{"compound": "Ir5CuGa6", "space_group": "P2/m", "method": "r2SCAN meta-GGA", "average QTAIM atomic volume of Ir [Å³]": 18.4, "average QTAIM atomic volume of Cu [Å³]": 11.9, "average QTAIM atomic volume of Ga [Å³]": 10.5}
{"compound": "Hf2V4Ga3N3", "space_group": "C2/c", "method": "r2SCAN meta-GGA", "average QTAIM atomic volume of Hf [Å³]": 13.5, "average QTAIM atomic volume of V [Å³]": 9.8, "average QTAIM atomic volume of Ga [Å³]": 18.5, "average QTAIM atomic volume of N [Å³]": 10.4}
{"compound": "Ba2TiSeS3", "space_group": "Immm", "method": "r²SCAN+rVV10", "average QTAIM atomic volume of Ba [Å³]": 27.0, "average QTAIM atomic volume of Ti [Å³]": 8.9, "average QTAIM atomic volume of Se [Å³]": 27.0, "average QTAIM atomic volume of S [Å³]": 31.3}
{"compound": "SrY3Al8", "space_group": "R3m", "method": "r2SCAN meta-GGA", "average QTAIM atomic volume of Sr [Å³]": 18.2, "average QTAIM atomic volume of Y [Å³]": 17.6, "average QTAIM atomic volume of Al [Å³]": 22.5}
{"compound": "Pd3Pt2Au2", "space_group": "P-1", "method": "r2SCAN meta-GGA", "average QTAIM atomic volume of Pd [Å³]": 14.6, "average QTAIM atomic volume of Pt [Å³]": 16.7, "average QTAIM atomic volume of Au [Å³]": 16.5}
{"compound": "monoclinic lutetium(III) oxide", "method": "r2SCAN meta-GGA", "average QTAIM atomic volume of Lu [Å³]": 11.8, "average QTAIM atomic volume of O [Å³]": 13.5}
{"compound": "ordered BaTe0.5S0.5", "space_group": "P63/mmc", "method": "r²SCAN+rVV10", "average QTAIM atomic volume of Ba [Å³]": 28.9, "average QTAIM atomic volume of Te [Å³]": 53.6, "average QTAIM atomic volume of S [Å³]": 39.6}
{"compound": "Hf2N2S", "space_group": "Immm", "method": "r2SCAN meta-GGA", "average QTAIM atomic volume of Hf [Å³]": 11.3, "average QTAIM atomic volume of N [Å³]": 14.9, "average QTAIM atomic volume of S [Å³]": 30.4}
{"compound": "double perovskite Ca2CoTeO6", "method": "r²SCAN+U", "average QTAIM atomic volume of Ca [Å³]": 11.4, "average QTAIM atomic volume of Co [Å³]": 9.1, "average QTAIM atomic volume of Te [Å³]": 8.3, "average QTAIM atomic volume of O [Å³]": 13.0}
{"compound": "MgRh2Bi", "space_group": "I4/mmm", "method": "r2SCAN meta-GGA", "average QTAIM atomic volume of Mg [Å³]": 5.5, "average QTAIM atomic volume of Rh [Å³]": 20.6, "average QTAIM atomic volume of Bi [Å³]": 20.5}
{"compound": "CoPdZn2", "space_group": "P4/mmm", "method": "r2SCAN meta-GGA", "average QTAIM atomic volume of Co [Å³]": 12.7, "average QTAIM atomic volume of Pd [Å³]": 16.3, "average QTAIM atomic volume of Zn [Å³]": 11.7}
{"compound": "CsPrHgSe3", "space_group": "Cmcm", "method": "r²SCAN+rVV10", "average QTAIM atomic volume of Cs [Å³]": 37.9, "average QTAIM atomic volume of Pr [Å³]": 20.4, "average QTAIM atomic volume of Hg [Å³]": 24.8, "average QTAIM atomic volume of Se [Å³]": 37.3}
{"compound": "SrMg2Ge2", "space_group": "I4/mmm", "method": "r2SCAN meta-GGA", "average QTAIM atomic volume of Sr [Å³]": 20.7, "average QTAIM atomic volume of Mg [Å³]": 7.4, "average QTAIM atomic volume of Ge [Å³]": 40.7}
{"compound": "SrCaZn2Si2", "space_group": "P-3m1", "method": "r2SCAN meta-GGA", "average QTAIM atomic volume of Sr [Å³]": 19.8, "average QTAIM atomic volume of Ca [Å³]": 14.2, "average QTAIM atomic volume of Zn [Å³]": 20.2, "average QTAIM atomic volume of Si [Å³]": 30.0}
{"compound": "Mo3S7Cl4", "space_group": "P21/c", "method": "r²SCAN+rVV10", "average QTAIM atomic volume of Mo [Å³]": 12.0, "average QTAIM atomic volume of S [Å³]": 24.0, "average QTAIM atomic volume of Cl [Å³]": 29.7}
{"compound": "Ca2Pt2In", "space_group": "Immm", "method": "r2SCAN meta-GGA", "average QTAIM atomic volume of Ca [Å³]": 13.9, "average QTAIM atomic volume of Pt [Å³]": 30.1, "average QTAIM atomic volume of In [Å³]": 24.6}